{"compound": "TiV2Cr", "space_group": "Fm-3m", "method": "r2SCAN meta-GGA", "mean atomic volume [A^3/atom]": 13.4}
{"compound": "Pd3Cu3Au2", "space_group": "Cmmm", "system": "(001) biaxial strain, ε = -1%", "method": "r2SCAN meta-GGA", "mean atomic volume [A^3/atom]": 14.3}